Computed values

PBE0-D3(BJ) predicts that the gas-phase reaction HfF4(C2H4) → HfF4 + C2H4 has a reactant Hf-C distance to the leaving group of 3.002 Å, a Σ(Wiberg-Mayer bond orders) to the leaving ligand of 0.18, a net Bader charge on the leaving group in the reactant of 0.06 e and an electronic dissociation energy to unrelaxed fragments of 50 kJ mol⁻¹.
PBE0-D3(BJ) predicts that the gas-phase reaction Hf(vinyl)(NMe2)3 → Hf(NMe2)3 + vinyl has a reactant Hf-C distance to the leaving group of 2.234 Å, a Σ(Wiberg-Mayer bond orders) to the leaving ligand of 0.76, a compliance-based force constant of the bond that breaks of 186 N/m, a net Bader charge on the leaving group in the reactant of -0.63 e and an electronic dissociation energy to unrelaxed fragments of 405 kJ mol⁻¹.